Calculated properties

CdCl2-type NiCl2 (space group R-3m, #166), at 300 K by r2SCAN+U+rVV10 → lattice thermal conductivity 11 W/(m K), isotopically pure lattice thermal conductivity 11 W/(m K), lattice thermal conductivity in 100 nm grains 7.9 W/(m K), lattice thermal diffusivity 5.5 mm²/s, isochoric heat capacity 1.92 MJ/(m³ K), heat capacity weighted anharmonic linewidth percent of frequency 1.2